* cubic cesium lead fluoride [Pm-3m, no. 221], -1.5% biaxial strain in the (001) plane: MACE-MPA-0 (machine-learned potential) softest optical mode frequency at q = 0 (negative if unstable) -53.24 1/cm